{"formula": "CaCuMg14O16", "sg": "Pmmm", "xc": "r²SCAN+U", "largest spin moment within a sphere [μB]": 0.68}